ZnSe (space group F-43m), 30° Shockley partial, Burgers vector 1/6⟨112⟩, line along ⟨110⟩, glide plane (111), lowest core structure found, dipole array with cores 19 Å apart by DFT-r2SCAN (remark: not checked against measurements) => E_core (r_c = b, mean of Se and Zn cores) 0.147 eV/Å, average line energy of the Se- and Zn-terminated dislocation cores, sum of core, elastic strain and fault terms 0.310 eV/Å, prelogarithmic factor Kb²/4π 0.084 eV/Å, mean dislocation formation volume per unit length for the Se and Zn cores 1.6 Å³/Å
Ge (space group Fd-3m), 30° Shockley partial, Burgers vector 1/6⟨112⟩, line along ⟨110⟩, glide plane (111), core structure: glide set, with its core atoms paired along the line, dipole array with cores 19 Å apart by DFT-r2SCAN (remark: not checked against measurements) => E_c at r_0 = b 0.079 eV/Å, E_core + E_el + E_SF per unit length of dislocation 0.386 eV/Å, prelogarithmic factor Kb²/4π 0.150 eV/Å, excess volume per unit length of dislocation line 1.9 Å³/Å
CdTe (cadmium telluride) (space group F-43m, no. 216), Frank partial bounding an extrinsic stacking fault, (111) stacking fault bounded by 1/3⟨111⟩ partials running along ⟨110⟩, minimum-energy core found, arrayed dipoles with a core-to-core spacing of 24 Å by DFT-r2SCAN (remark: not checked against measurements) => E_core (r_c = b, mean of Cd and Te cores) 0.468 eV/Å, average line energy of the Cd- and Te-terminated dislocation cores, sum of core, elastic strain and fault terms 0.561 eV/Å, prelogarithmic factor Kb²/4π 0.161 eV/Å, mean dislocation formation volume per unit length for the Cd and Te cores -0.4 Å³/Å
GaAs (gallium arsenide) (space group F-43m, no. 216), Shockley partial with its Burgers vector at 90° to the dislocation line, Burgers vector 1/6⟨112⟩, line along ⟨110⟩, glide plane (111), core structure: glide set, with the double-period reconstruction, dipole array with cores 20 Å apart by DFT-r2SCAN (remark: not checked against measurements) => E_core (r_c = b, mean of As and Ga cores) 0.186 eV/Å, average line energy of the As- and Ga-terminated dislocation cores, sum of core, elastic strain and fault terms 0.558 eV/Å, prelogarithmic factor Kb²/4π 0.165 eV/Å, mean dislocation formation volume per unit length for the As and Ga cores 0.7 Å³/Å
ZnO (zinc oxide) (space group P6_3mc, no. 186), threading dislocation of pure edge character (Burgers vector a), Burgers vector 1/3⟨11-20⟩, line along [0001], glide plane (1-100), core structure: 8 ring, dipole array with cores 18 Å apart by DFT-r2SCAN (remark: not checked against measurements) => E_c at r_0 = b 0.538 eV/Å, E_core + E_el per unit length of dislocation 1.123 eV/Å, prelogarithmic factor Kb²/4π 0.344 eV/Å, excess volume per unit length of dislocation line -1.7 Å³/Å
ZnS (zinc sulfide) (space group F-43m, no. 216), undissociated 60° dislocation, Burgers vector 1/2⟨110⟩, line along ⟨110⟩, glide plane (111), core structure: glide set, with a 5/7 ring and a single period, dipole array with cores 19 Å apart by DFT-r2SCAN (remark: not checked against measurements; depends a little on where the elastic correction puts the line) => E_core (r_c = b, mean of S and Zn cores) 0.574 eV/Å
AlSb (aluminum antimonide) (space group F-43m, no. 216), perfect 0° (screw) dislocation, Burgers vector 1/2⟨110⟩, line along ⟨110⟩, core structure: glide set, reconstructed with a double period, dipole array with cores 21 Å apart by DFT-r2SCAN (remark: not checked against measurements) => E_c at r_0 = b 0.349 eV/Å, E_core + E_el per unit length of dislocation 0.663 eV/Å, prelogarithmic factor Kb²/4π 0.290 eV/Å, excess volume per unit length of dislocation line 2.3 Å³/Å
AlN (aluminum nitride) (space group P6_3mc, no. 186), non-dissociated basal ⟨a⟩ screw dislocation, Burgers vector 1/3⟨11-20⟩, line along ⟨11-20⟩, core structure: shuffle set, in the middle of a six-membered ring, dipole array with cores 15 Å apart by DFT-r2SCAN (remark: not checked against measurements) => E_c at r_0 = b 0.928 eV/Å, E_core + E_el per unit length of dislocation 1.557 eV/Å, prelogarithmic factor Kb²/4π 0.620 eV/Å, excess volume per unit length of dislocation line 1.1 Å³/Å
V (vanadium) (space group Im-3m, no. 229), 1/2⟨111⟩ dislocation of edge character, b = 1/2⟨111⟩, line direction ⟨112⟩, slip plane (110), periodic dislocation dipole, core separation 22 Å by DFT-PBEsol (remark: not checked against measurements) => E_c at r_0 = b 0.287 eV/Å, E_core + E_el per unit length of dislocation 0.546 eV/Å, prelogarithmic factor Kb²/4π 0.181 eV/Å, excess volume per unit length of dislocation line -0.5 Å³/Å
ZnTe (zinc telluride) (space group F-43m, no. 216), Shockley partial with its Burgers vector at 90° to the dislocation line, Burgers vector b = 1/6⟨112⟩, ξ = ⟨110⟩, glide on (111), lowest-energy core configuration among those tried, dipole supercell, d_core–core = 20 Å by DFT-r2SCAN (remark: not checked against measurements; the cell has little or no gap, so it may not be converged) => E_core (r_c = b, mean of Te and Zn cores) 0.194 eV/Å, average line energy of the Te- and Zn-terminated dislocation cores, sum of core, elastic strain and fault terms 0.433 eV/Å
BN (boron nitride) (space group F-43m, no. 216), negative Frank partial dislocation, (111) stacking fault bounded by 1/3⟨111⟩ partials running along ⟨110⟩, minimum-energy core found, arrayed dipoles with a core-to-core spacing of 12 Å by DFT-r2SCAN (remark: not checked against measurements; the cell has little or no gap, so it may not be converged; a split core, whose energy depends on the cell) => E_core (r_c = b, mean of B and N cores) 2.904 eV/Å, average line energy of the B- and N-terminated dislocation cores, sum of core, elastic strain and fault terms 3.646 eV/Å
C (carbon) (space group Fd-3m, no. 227), Shockley partial with its Burgers vector at 30° to the dislocation line, Burgers vector 1/6⟨112⟩, line along ⟨110⟩, glide plane (111), core structure: glide set, with its core atoms paired along the line, dipole array with cores 11 Å apart by DFT-r2SCAN (remark: not checked against measurements) => E_c at r_0 = b 0.468 eV/Å, E_core + E_el + E_SF per unit length of dislocation 1.567 eV/Å, prelogarithmic factor Kb²/4π 0.580 eV/Å, excess volume per unit length of dislocation line 1.1 Å³/Å